## hafnon (hafnium silicate), O-site P, in the growth that favours it most, with chemical potentials relative to the elements of 0 eV for P and -4.3 eV for O
r2SCAN with HSE06 band edges results
remark: not checked against measurements
defect formation energy at the valence band maximum (q = +2): -1.09 eV
defect formation energy at the valence band maximum (q = +1): 1.48 eV
defect formation energy at the valence band maximum (q = 0): 4.73 eV
defect formation energy at the valence band maximum (q = -1): 8.82 eV
energy of defect formation with the Fermi level at the gap centre: 4.73 eV

## c-boron arsenide, B-site Mo, charge -1
r2SCAN results
isotropic on-site force constant of Mo: 27.1 eV/Å²

## amorphous InGaZnO4 generated with a cooling rate of 270 K/ps, O atom (bonded to 2 In and 2 Zn at 1.90 to 2.38 Å), defect-free, quenched sample 1
r2SCAN results
remark: such values missed their lab check; a learned potential made the glass
nuclear quadrupole coupling constant C_Q of ¹⁷O: 3.26 MHz
EFG tensor asymmetry: 0.88

## single ruthenium adatom on the (111) surface of copper with quarter-monolayer nitrogen coverage
PBEsol results
remark: the same calculation in r2SCAN+rVV10 missed its lab check on metal adatoms; the adatom is metastable, as it's lower once it enters or rearranges the surface; the added element's arrangement is assumed
adsorption energy relative to the free atom (negative = bound): -7.917 eV

## gas-phase reaction GeCl3(OSiH3) → GeCl2(OSiH3) + Cl
CCSD(T)//PBE0-D3(BJ) results
ΔH_diss(298 K) of the bond: 381.7 kJ/mol

## breakdown of CH3NC already adsorbed on Al-terminated RuAl(100) into CH3N* and adsorbed C
harmonic transition-state theory on rev-vdW-DF2 results
remark: this method missed its lab check on barriers
200 °C forward rate constant, log10(k/s⁻¹): 0.2
300 °C forward rate constant, log10(k/s⁻¹): 2.5
400 °C forward rate constant, log10(k/s⁻¹): 4.2
log10 of the reverse rate constant in s⁻¹ at 300 °C, per site at unit coverages: 6.1

## bare ruthenium(0001), H2 adsorbed on a full inhibitor layer of (dimethylamino)trimethylsilane (bound by SiMe3(NMe2) → SiC5H14N* + ½ H2; 1.9 per nm²), 1.57 nm² cell
rev-vdW-DF2//r2SCAN+rVV10 results
remark: r2SCAN+rVV10 missed its lab check on layers' densities and losses; includes a rearrangement of the surface; the adsorbed molecule has a nearly broken bond
molecular E_ads, negative for exothermic adsorption: -0.16 eV

## cubic iridium in Fm-3m, under a constant hydrostatic tension of 2 GPa, in tension along [100], other stresses relaxed, stress and strain counted from the hydrostatic state
r2SCAN results
remark: past the first instability in r2SCAN
H(ε = 12.5%) − H(ε = 0) in tension: 271.5 meV per atom
H(ε = 15%) − H(ε = 0) in tension: 367.0 meV per atom
H(ε = 17.5%) − H(ε = 0) in tension: 466.8 meV per atom
H(ε = 20%) − H(ε = 0) in tension: 568.8 meV per atom
H(ε = 22.5%) − H(ε = 0) in tension: 670.8 meV per atom
H(ε = 25%) − H(ε = 0) in tension: 771.8 meV per atom